Computed values

- O at a subsurface interstitial site of the Si/Ti-terminated TiSi(210) surface, axes b < c < a, 1.0 O atoms/nm², most stable site 2.15 to 4.3 Å deep: BEEF-vdW on rescaled rev-vdW-DF2 geometries (remark: the same calculation in rev-vdW-DF2 missed its lab check on pure metals) absorption energy (O taken from gaseous H2O minus H2, negative if exothermic) 0.90 eV, energy relative to O on the surface 2.40 eV
- amorphous As2Se3, reaction As-As + HF → As-F + H-As of one molecule with one As-As bond, at one 2.52 Å bond picked as typical, with the attacked As bonded to 2 Se and 1 As, and the leaving As to 2 Se and 1 As at angles of 93° and 106° to the bond: PBE0-D3(BJ) on r2SCAN+rVV10 geometries (remark: not checked against measurements; a learned potential made the glass) energy of the molecule beside the bond before it reacts (relative to the free gas and the empty glass) 0.01 eV
- pre-reaction complex of the gas-phase oxidative addition Mo(CH2CHCHCH2)2 + SiH2Cl2 → Mo(CH2CHCHCH2)2(SiH2Cl)Cl, multiplicity = 3: PBE0-D3(BJ)//ωB97X-D3(BJ) (remark: not checked against measurements) enthalpy at 298 K relative to the separated reactants -25.9 kJ/mol
- aqueous Si-O scission with HF2⁻ as the etching species (Si(OH)2F-OSiH3 cluster for SiO2), 2 extra explicit H2O, [etchant] = 1 M, associative pathway: r2SCAN-D4/SMD//B3LYP-D4 (remark: this method missed its lab check; no saddle was found, so a constrained structure stands in for it) Gibbs energy of the third transition state relative to the separated reactants (Si-O breaks, 25 °C) 22.7 kJ/mol
- amorphous indium gallium zinc oxide with an atomic ratio of In:Ga:Zn = 2:3:1, O atom (bonded to 1 In and 2 Ga; 3.70 Å from the defect) at an O vacancy (charge 0; the missing O was bonded to 2 In and 1 Ga; nearest metals Ga at 1.5 Å, In at 2.4 Å, In at 2.5 Å, Zn at 2.9 Å and Ga at 2.9 Å): LAK on r2SCAN geometries (remark: such values missed their lab check; a learned potential made the glass) quadrupole coupling C_Q of ¹⁷O 4.32 MHz
- ferroelectric orthorhombic HfO2, N-H pair (N(O)–H(i)), charge +1, spin 1/2, on the O site with 3 Hf at a mean 2.10 Å, about C1 symmetry, nucleus: H with 1 N at 1.02 Å and 1 Hf at 2.56 Å, part of the defect, 1.02 Å from the atom with the most spin: HSE06 (remark: this charge is never the stable one; the electron may be partly the host's own) isotropic ¹H hyperfine coupling a -32.4 MHz, axial ¹H hyperfine coupling b (A∥ = a + 2b) 23.5 MHz, net spin on the atom (in its Voronoi cell) 0.032 electrons, net s spin on the atom (in its PAW sphere) -0.008 electrons, net p spin on the atom (in its PAW sphere) 0.006 electrons
- amorphous In-Ga-Zn oxide (In:Ga:Zn = 3:1:1), O atom (bonded to 3 In; 3.86 Å from the defect) at interstitial H (charge +1; as a hydroxyl; nearest metals In at 2.5 Å, Ga at 2.6 Å, In at 2.7 Å, In at 2.7 Å and In at 2.7 Å): r2SCAN (remark: such values missed their lab check; a learned potential made the glass) quadrupole coupling C_Q of ¹⁷O 5.35 MHz, field-gradient asymmetry η 0.36
- initially bare GaAs(110), after adsorbing 4.4 H per nm², removal of one surface atom as GaH3(g), 1.35 nm² cell: rev-vdW-DF2//r2SCAN+rVV10 (remark: not checked against measurements; an upper bound) removal energy (at the easiest site found, with any ligands taken from the surface) 3.64 eV